Simulation summary

At the r²SCAN level, tin-site iridium in cassiterite (SnO₂) (in its lowest form at each charge) (remark: the supercell may bias an open shell's anisotropy; not checked against measurements) shows a slope of defect formation energy vs. (001) biaxial tensile strain, charge state +1, Fermi level at VBM of 106 meV/% and a ∂E_form/∂ε for [100] uniaxial loading with free lateral relaxation, tensile strain positive, charge +1, Fermi energy at the VBM of 21 meV/%.
At the r²SCAN+rVV10 level, a freestanding rutile-type SnO₂ (P42/mnm) nanosheet with (110) faces and a thickness of 6 cation layers (2×1 cell, bare, doped with 2 Al for Sn and 1 O vacancy per 43 Å² cell, dopants in the outermost cation layer) (remark: not checked against measurements) shows a layer-resolved mean bond-vector change on doping, cation layer 1 from the dopant side of 0.55 Å, a layer-resolved mean bond-vector change on doping, cation layer 2 from the dopant side of 0.03 Å, a layer-resolved mean bond-vector change on doping, cation layer 3 from the dopant side of 0.02 Å, a layer-resolved mean bond-vector change on doping, cation layer 4 from the dopant side of 0.01 Å, a layer-resolved mean bond-vector change on doping, cation layer 5 from the dopant side of 0.00 Å and a layer-resolved mean bond-vector change on doping, cation layer 6 from the dopant side of 0.00 Å.
At the RPBE//r²SCAN+rVV10 level, the reaction O-H* + Ti(NMe2)4 → O-Ti(NMe2)3* + HNMe2 (first ligand exchange) on hydroxylated bixbyite Y2O3(111), with 3.1 bridging OH per nm² (1.94 nm² cell) (remark: r2SCAN+rVV10 missed its lab check on barriers; a higher saddle may lie on the way) shows a TS energy vs. separated reactants of 1.59 eV and a reverse activation barrier measured from the adsorbed final state of 1.54 eV.
At the LDA level, 4L GaSe (AbbA BccB CaaC AccA stacking) (sites lettered from the bottom, anions in capitals) (remark: not checked against measurements) shows a VBM energy with the top-side vacuum level set to zero of -5.353 eV and a CBM vs. vacuum (top surface) of -4.158 eV.
At the HSE06//r²SCAN+rVV10 level, the reaction H(surface) + 1/2 Br2(g) → Br(surface) + 1/2 H2(g) on H-terminated 4H-SiC(0001̄) (one H per top C) with 9.2 H per nm² replaced by Br (0.98 nm² cell) (remark: r2SCAN+rVV10 missed its lab check on metals; a rebuilt layer, which a real surface needn't reach; on the hexagonally stacked one of this polytype's two terraces) shows an average reaction energy from zero to this coverage of 1.07 eV.
At the B3LYP-D4/C-PCM level, the second intermediate in the aqueous oxidation of the Si-P bond of SiH2(OH)-PH2 (a cluster model of phosphorus-doped silicon) by H2SO5 (3 further explicit waters, etchant at 1 mol/L, its parts already together, multistep oxidation; at this point: with the bond whole after the oxidant has split) shows a r(Si–P_leaving) of 2.298 Å.
According to RPBE at r²SCAN's lattice, antisite phosphorus on the indium sublattice adjacent to phosphorus-site sulfur in indium phosphide (InP) (charge +1, C3v symmetry, local vibrational mode: the 2nd highest of 6 found about its light atoms) (remark: further local modes may be missing) has an ω_harm (64-site cell, 1 k-point) of 365 1/cm.
According to RPBE, F diffusion along the Σ13 (510)[001] symmetric tilt grain boundary in bcc Mo (remark: the same calculation in r2SCAN missed its lab check) has an interstitial F migration energy along [001] of 0.54 eV and an interstitial F migration energy along [15̄0] of 2.75 eV.